1. an isolated pair of neutral B and Cs atoms, lowest electronic state found: scalar-relativistic r2SCAN highest occupied molecular orbital (HOMO) energy at r = 0.2 Å -2.31 eV, highest occupied molecular orbital (HOMO) energy at r = 0.25 Å -2.99 eV, highest occupied molecular orbital (HOMO) energy at r = 0.3 Å -2.38 eV, highest occupied molecular orbital (HOMO) energy at r = 0.35 Å -2.86 eV, highest occupied molecular orbital (HOMO) energy at r = 0.4 Å -2.20 eV, highest occupied molecular orbital (HOMO) energy at r = 0.5 Å -2.89 eV
2. Ca and Ti co-doped wurtzite GaN (4.17% and 4.17% of cation sites, respectively), cell and ions relaxed to zero stress, single Ga44Ca2Ti2N48 SQS cell: r2SCAN+rVV10 mean Bader charge on Ga atoms 1.66 e, mean Bader charge on Ca atoms 1.45 e, mean Bader charge on Ti atoms 2.05 e, mean Bader charge on N atoms -1.67 e